r2SCAN run on intermetallic BaPdPt2Ga4 in #166 finished: ρλ figure of merit along the worst transport axis = 63.4 ×10⁻¹⁶ Ω m²